Compound  Symmetry  Functional  Relative volume change on filling with nitrogen [%]  avg. E_bind per interstitial N atom [eV]  Energy of the N-filled structure relative to competing phases [meV per atom]  abs(ΔV) per N atom added [Å3]
FePt2  I4/mmm  DFT (r2SCAN)  37.1  -1.03  422  8